Calculated properties

When rhombohedral magnesium zinc sulfide (MgZn4S5) (R-3m) is calculated with r²SCAN, the mass density is 4.491 g/cc, the avg. NN distance rNN is 2.539 angstrom, the lattice parameter along the a axis is 3.601 angstrom, the lattice constant c is 44.06 angstrom and the S-site bond length averaged over the 6 nearest neighbours is 2.546 angstrom.
When V3Cu4 (P6/mmm) is calculated with r²SCAN, the mass density is 7.672 g/cc, the avg. NN distance rNN is 2.396 angstrom, the lattice parameter along the a axis is 4.607 angstrom, the lattice constant c is 4.793 angstrom and the avg. 1NN shell distance (Cu site) is 2.747 angstrom.
When orthorhombic intermetallic MnBi2 (Pnnm) is calculated with GGA-PBEsol (remark: not the ground state), the mass density is 10.55 g/cc, the avg. NN distance rNN is 2.730 angstrom, the lattice parameter along the a axis is 6.026 angstrom, the unit-cell parameter b is 6.916 angstrom, the lattice constant c is 3.572 angstrom and the Bi-site bond length averaged over the 3 nearest neighbours is 2.734 angstrom.
We ran r²SCAN on orthorhombic N2O3Zr3 (Cmcm) and found that its mass density is 5.064 g/cc, its avg. NN distance rNN is 2.105 angstrom, its lattice parameter along the a axis is 4.048 angstrom, its unit-cell parameter b is 10.64 angstrom, its lattice constant c is 10.65 angstrom and its Zr-site bond length averaged over the 6 nearest neighbours is 2.156 angstrom.
When InGaN2 (R-3m) is calculated with GGA-PBEsol, the mass density is 8.077 g/cc, the avg. NN distance rNN is 2.187 angstrom, the lattice parameter along the a axis is 3.133 angstrom, the lattice constant c is 15.42 angstrom and the In-site bond length averaged over the 6 nearest neighbours is 2.290 angstrom.
We ran r²SCAN on trigonal intermetallic Ti2MoRu9 (P-3m1) and found that its mass density is 10.88 g/cc, its avg. NN distance rNN is 2.687 angstrom, its lattice parameter along the a axis is 5.408 angstrom, its lattice constant c is 6.635 angstrom and its Ti-site bond length averaged over the 12 nearest neighbours is 2.710 angstrom.
When tetragonal intermetallic Cu3Ga2Al (P4/mmm) is calculated with r²SCAN, the mass density is 7.424 g/cc, the avg. NN distance rNN is 2.597 angstrom, the lattice parameter along the a axis is 3.158 angstrom, the lattice constant c is 8.007 angstrom and the Cu-site bond length averaged over the 8 nearest neighbours is 2.602 angstrom.
We ran r²SCAN on davemaoite (CaO3Si) (Pm-3m) (under biaxial strain of +4.5% in the (110) plane) and found that its mass density is 3.947 g/cc, its avg. NN distance rNN is 1.956 angstrom, its shortest O–X distance (X in the first shell) is 1.811 angstrom, its longest O–neighbour distance in the first coordination sphere is 1.866 angstrom and its relative change in the (110) interplanar spacing is -1.716 %. As measured, CaO3Si (cubic perovskite, Pm-3m) has a density of 4.258 g/cm³ (high-pressure phase, zero-pressure value from Birch-Murnaghan fit, diamond-anvil X-ray diffraction).
We ran r²SCAN on tetragonal intermetallic La2Sc4InGa5 (I4/mmm) and found that its mass density is 5.851 g/cc, its avg. NN distance rNN is 2.976 angstrom, its lattice parameter along the a axis is 4.963 angstrom, its lattice constant c is 21.22 angstrom, its In–neighbour distance averaged over the 13 closest atoms is 3.148 angstrom and its Ga–neighbour distance averaged over the 13 closest atoms is 3.206 angstrom.
When HgAl4As4Se (R3m) is calculated with HSE, the mass density is 4.759 g/cc, the avg. NN distance rNN is 2.459 angstrom, the lattice parameter along the a axis is 4.059 angstrom, the lattice constant c is 50.42 angstrom and the Al-site bond length averaged over the 4 nearest neighbours is 2.467 angstrom.
When quaternary Heusler CoMnNiSn is calculated with r²SCAN, the mass density is 8.791 g/cc, the avg. NN distance rNN is 2.614 angstrom, the lattice parameter along the a axis is 6.038 angstrom and the Sn-site bond length averaged over the 8 nearest neighbours is 2.614 angstrom.
When Au2Mn (C2/m) is calculated with r²SCAN, the mass density is 14.85 g/cc, the avg. NN distance rNN is 2.775 angstrom and the Mn–neighbour distance averaged over the 12 closest atoms is 2.911 angstrom. Experiment gives Au2Mn (body-centred tetragonal, I4/mmm) a density of 15.33 g/cm³ (powder, Debye-Scherrer X-ray diffraction).